RbCuAl(PO4)2 (P21/c, monoclinic); r²SCAN shifted to the HSE06 gap; onset of direct absorption at 1 per μm 4.22 eV; calculated onset above band gap 0.06 eV; onset of direct absorption at 10 per μm 4.25 eV; direct absorption at 589 nm 0.00 per μm; efficiency of an ideal solar cell 0.5 μm thick by direct absorption 0.0 %
C8H16CuF6N4O4 (C2/c); r²SCAN+rVV10; formation energy -0.74 eV per atom
C8H8N2S (P-1, triclinic); r²SCAN+rVV10 shifted to the HSE06 gap; onset of direct absorption at 1 per μm 3.01 eV; calculated onset above band gap 0.06 eV; onset of direct absorption at 10 per μm 3.08 eV; direct absorption at 589 nm 0.00 per μm; efficiency of an ideal solar cell 0.5 μm thick by direct absorption 4.4 %
NiPdPt2 (P4/mmm, tetragonal); r2SCAN; width of hyperbolic range 0.00 eV; mean interband ε2 from 800 to 2500 nm 56